Relaxed structures from a DFT study of the reaction WO2Cl2* → WOCl2* + O* on Si-terminated tetragonal WSi2(112) precovered with 12.1 O per nm²

They can include metastable forms and reference structures, such as a clean host or a free molecule. Learned potentials proposed many of the starting structures, and made any amorphous part.

A slab (O15Si60W24), relaxed in rev-vdW-DF2 with the first 48 atoms held:
99
Lattice="12.8777 0 0 -3.2607 9.6582 0 0 0 25" pbc="T T F"
Si 3.079 3.092 6
Si 9.518 3.092 6
Si -0.154 6.311 6
Si 6.285 6.311 6
Si 3.051 9.531 6
Si 9.49 9.531 6
Si 5.51 2.3 6.67
Si 11.949 2.3 6.67
Si 2.276 5.519 6.67
Si 8.715 5.519 6.67
Si -0.957 8.739 6.67
Si 5.482 8.739 6.67
W 1.479 1.485 7.322
W 7.918 1.485 7.322
W 4.685 4.705 7.322
W 11.124 4.705 7.322
W 1.451 7.924 7.322
W 7.89 7.924 7.322
Si 3.887 0.671 7.973
Si 10.326 0.671 7.973
Si 0.654 3.89 7.973
Si 7.093 3.89 7.973
Si 3.86 7.109 7.973
Si 10.299 7.109 7.973
Si 3.085 3.098 8.643
Si 9.524 3.098 8.643
Si -0.148 6.317 8.643
Si 6.29 6.317 8.643
Si 3.057 9.537 8.643
Si 9.496 9.537 8.643
W 5.493 2.283 9.294
W 11.932 2.283 9.294
W 2.26 5.503 9.294
W 8.699 5.503 9.294
W -0.973 8.722 9.294
W 5.465 8.722 9.294
Si 1.462 1.468 9.946
Si 7.901 1.468 9.946
Si 4.668 4.688 9.946
Si 11.107 4.688 9.946
Si 1.435 7.907 9.946
Si 7.874 7.907 9.946
Si 3.893 0.676 10.616
Si 10.332 0.676 10.616
Si 0.66 3.896 10.616
Si 7.099 3.896 10.616
Si 3.866 7.115 10.616
Si 10.304 7.115 10.616
W 3.096 3.092 11.233
W 9.509 3.086 11.187
W -0.144 6.289 11.205
W 6.283 6.346 11.199
W 3.054 9.524 11.183
W 9.483 9.549 11.341
Si 11.799 2.367 11.929
Si 8.771 5.47 11.928
Si 5.49 2.332 12.019
Si 2.218 5.455 12.065
Si -0.963 8.678 12.065
Si 5.34 8.698 12.106
Si 7.936 1.558 12.496
Si 1.601 7.91 12.545
Si 7.77 8.091 12.522
Si 1.648 1.45 12.576
Si 4.859 4.724 12.552
Si 11.267 4.738 12.621
W 4.012 0.6 13.135
W 7.198 3.935 13.14
W 10.181 0.716 13.24
W 0.688 3.791 13.218
W 3.852 7.03 13.244
W 10.389 7.041 13.274
O 8.273 7.318 13.935
Si -0.374 1.399 14.075
O 5.86 0.722 14.499
O 9.156 3.838 14.554
Si 7.248 6.041 14.635
O -0.537 6.946 14.599
Si -2.394 9.106 14.697
Si 8.943 2.202 14.778
Si 3.581 2.336 14.755
Si 5.699 8.737 14.788
Si 6.307 2.374 14.942
O 2.347 3.431 14.983
Si 2.042 5.095 14.978
O 3.351 6.017 14.959
O 5.964 7.083 14.974
Si 0.187 8.521 14.961
Si 2.992 8.776 14.958
Si -0.376 5.305 15.121
Si 9.755 5.353 15.122
O 4.853 2.778 15.713
O 1.602 8.352 15.828
O 4.403 8.978 15.832
O -1.141 9.136 15.806
O 7.678 2.097 15.876
O 8.359 5.833 15.899
O 11.114 5.007 16.009
O 0.94 5.412 16.167
